Simulation summary

trigonal Ag3Cu2Al3 intermetallic [P3m1], (11-20) slab, thickness t = 5.7 Å / DFT-PBEsol (remark: doubtful) / density of electronic states g(E) within roughly 0.2 eV on either side of the Fermi level: 0.313 states/eV per atom
tetragonal WFe2Ni intermetallic [I-4m2], (100) slab, thickness t = 3.6 Å / DFT-HSE06 / density of electronic states g(E) within roughly 0.2 eV on either side of the Fermi level: 0.358 states/eV per atom / spin polarization near the Fermi level: -22.92 % / max. atomic spin moment ms: 3.365 Bohr magnetons
tetragonal Y3PdCu2 intermetallic [P4/mmm] / DFT-r2SCAN / density of electronic states g(E) within roughly 0.2 eV on either side of the Fermi level: 0.692 states/eV per atom
rhombohedral Sc4NiCu2Ga intermetallic [R-3m], (11-20) slab, thickness t = 9.1 Å / DFT-PBEsol / density of electronic states g(E) within roughly 0.2 eV on either side of the Fermi level: 0.749 states/eV per atom
orthorhombic Sc2Ru3In intermetallic [Cmmm], (100) slab, thickness t = 4.4 Å / r²SCAN+D3(BJ)-ATM / density of electronic states g(E) within roughly 0.2 eV on either side of the Fermi level: 1.315 states/eV per atom
tetragonal calcium yttrium arsenide (CaY2As2) [P4/mbm], (101) slab, thickness t = 10.5 Å / DFT-PBEsol / density of electronic states g(E) within roughly 0.2 eV on either side of the Fermi level: 0.564 states/eV per atom
tetragonal indium gallium telluride (In3Ga2Te5) [I4/mmm], (110) slab, thickness t = 9.1 Å / HSE12 (remark: doubtful) / density of electronic states g(E) within roughly 0.2 eV on either side of the Fermi level: 0.319 states/eV per atom
tetragonal TiTa8 intermetallic [I4/mmm], (100) slab, thickness t = 9.8 Å / DFT-r2SCAN / density of electronic states g(E) within roughly 0.2 eV on either side of the Fermi level: 0.849 states/eV per atom
ZnSr2PAs, (100) slab, ≈14-Å-thick layer with the outermost P substituted by Bi, indices in the ordered crystal's lattice basis / PBEsol+D3(BJ) / density of electronic states g(E) within roughly 0.2 eV on either side of the Fermi level: 0.321 states/eV per atom
tetragonal yttrium scandium antimonide (YScSb) [P4/nmm] / DFT-r2SCAN / density of electronic states g(E) within roughly 0.2 eV on either side of the Fermi level: 0.811 states/eV per atom
La2AuAl6Ge4 [R-3m], (10-11) surface, 11.0 Å film / r²SCAN+SOC (remark: doubtful) / density of electronic states g(E) within roughly 0.2 eV on either side of the Fermi level: 0.335 states/eV per atom
YZrGe [I4/mmm], (100) surface, 8.2 Å film / DFT-PBEsol / density of electronic states g(E) within roughly 0.2 eV on either side of the Fermi level: 1.238 states/eV per atom
tetragonal zirconium nickel silicide (ZrNiSi) [P4/nmm], (001) slab, thickness t = 19.0 Å / r²SCAN+rVV10 / density of electronic states g(E) within roughly 0.2 eV on either side of the Fermi level: 0.525 states/eV per atom
tetragonal FeZn intermetallic [P4/mmm], (101) slab, thickness t = 10.5 Å / DFT-PBEsol / density of electronic states g(E) within roughly 0.2 eV on either side of the Fermi level: 0.811 states/eV per atom / spin polarization near the Fermi level: -47.72 % / max. atomic spin moment ms: 2.441 Bohr magnetons
tetragonal zirconium sulfide (Zr3S) [I-4], (110) slab, thickness t = 15.2 Å / mBEEF / density of electronic states g(E) within roughly 0.2 eV on either side of the Fermi level: 0.839 states/eV per atom
tetragonal CaMgYZn intermetallic [P4mm], (110) slab, thickness t = 5.0 Å / DFT-HSE06 / density of electronic states g(E) within roughly 0.2 eV on either side of the Fermi level: 0.457 states/eV per atom
Ta2WC3 [I4/mmm], (001) surface, 13.2 Å film / DFT-PBEsol / density of electronic states g(E) within roughly 0.2 eV on either side of the Fermi level: 0.403 states/eV per atom
cubic Y2ZnAl intermetallic [Fm-3m], (110) slab, thickness t = 12.6 Å / vdW-DF-C09 / density of electronic states g(E) within roughly 0.2 eV on either side of the Fermi level: 0.975 states/eV per atom
orthorhombic Au3Sn2 intermetallic [Fdd2], (010) slab, thickness t = 3.5 Å / DFT-PBEsol / density of electronic states g(E) within roughly 0.2 eV on either side of the Fermi level: 0.531 states/eV per atom
orthorhombic zirconium ruthenium palladium silicide (Zr2Ru3PdSi3) [Amm2], (010) slab, thickness t = 21.7 Å / HSE12s / density of electronic states g(E) within roughly 0.2 eV on either side of the Fermi level: 0.412 states/eV per atom
tetragonal MgSc4Al5 intermetallic [P4/mmm], (110) slab, thickness t = 8.9 Å / HSE12s / density of electronic states g(E) within roughly 0.2 eV on either side of the Fermi level: 0.554 states/eV per atom
cubic Pd2AgSn intermetallic [Fm-3m], (110) slab, thickness t = 4.5 Å / r²SCAN+SOC / density of electronic states g(E) within roughly 0.2 eV on either side of the Fermi level: 0.404 states/eV per atom
V4WRu [P4/mmm], (110) surface, 8.4 Å film / DFT-r2SCAN / density of electronic states g(E) within roughly 0.2 eV on either side of the Fermi level: 0.956 states/eV per atom
tetragonal Y2HfRh2 intermetallic [P4/mbm], (100) slab, thickness t = 10.4 Å / DFT-r2SCAN / density of electronic states g(E) within roughly 0.2 eV on either side of the Fermi level: 0.929 states/eV per atom
monoclinic In3AsSb2 [C2/m], (100) slab, thickness t = 9.1 Å / optB88-vdW / density of electronic states g(E) within roughly 0.2 eV on either side of the Fermi level: 0.428 states/eV per atom
monoclinic SrCu2In5 intermetallic [C2/m], (001) slab, thickness t = 4.0 Å / DFT-PBEsol / density of electronic states g(E) within roughly 0.2 eV on either side of the Fermi level: 0.884 states/eV per atom
monoclinic Sr5Ca2 intermetallic [C2/c], (001) slab, thickness t = 10.6 Å / WC / density of electronic states g(E) within roughly 0.2 eV on either side of the Fermi level: 1.179 states/eV per atom
rhombohedral Co4PtNi2 intermetallic [R3m], (11-20) slab, thickness t = 5.1 Å / DFT-r2SCAN / density of electronic states g(E) within roughly 0.2 eV on either side of the Fermi level: 0.866 states/eV per atom / spin polarization near the Fermi level: -59.80 % / max. atomic spin moment ms: 2.142 Bohr magnetons
tetragonal AgCu3 intermetallic [P4/mmm], (110) slab, thickness t = 9.5 Å / DFT-HSE06 / density of electronic states g(E) within roughly 0.2 eV on either side of the Fermi level: 0.200 states/eV per atom
H2CoO2 [P-3m1], sheet, 2 layers / DFT (LDA) / density of electronic states g(E) within roughly 0.2 eV on either side of the Fermi level: 0.867 states/eV per atom / spin polarization near the Fermi level: -99.99 % / max. atomic spin moment ms: 2.522 Bohr magnetons
hexagonal LaPdHg intermetallic [P-62m], (10-10) slab, thickness t = 20.0 Å / DFT-r2SCAN / density of electronic states g(E) within roughly 0.2 eV on either side of the Fermi level: 0.732 states/eV per atom
tetragonal ScAsTe [P4/nmm], (100) slab, thickness t = 3.9 Å / DFT-PBEsol / density of electronic states g(E) within roughly 0.2 eV on either side of the Fermi level: 0.181 states/eV per atom